compound  symmetry  functional  cell volume per atom [Å^3/atom]
trigonal MgCoZn₄O₆  #143  PBEsol  11.8
tetragonal Cs₃Cu₂I  #123  PBEsol  40.2